Crystal; Symmetry; Functional; Remark; net spin moment [Bohr magnetons per atom]
Ir2BeGa; Fm-3m; MS2; -; 0.00
Ta5S8; C2/m; r²SCAN+rVV10; -; 0.00
HoAg8Al7O16; P-3m1; r²SCANh; 4f moments left out; 0.00
half-Heusler LaPtBi; F-43m; r²SCAN+rVV10; -; 0.00